DFT results

InGaO$_{3}$ (space group R3c, no. 161) | PBE0@PBE | calculated electronic band gap: 3.72 eV; vs lab value: InGaO3 (β-Ga2O3 type, C2/m): band gap = 3.3 eV (approximate)
PdNi$_{3}$GeSi (space group Pmma, no. 51), P = 1.5 GPa | PBE | cell volume per atom: 12.5 Å³/atom
NaYBi (space group I4/mmm, no. 139), -1.5% (001) biaxial strain | MACE-MPA-0 (machine-learned potential) | cell volume per atom: 28.2 Å³/atom
YScAlN$_{3}$ (space group P3m1, no. 156) | PET-MAD-S 1.6 (machine-learned potential) | cell volume per atom: 11.4 Å³/atom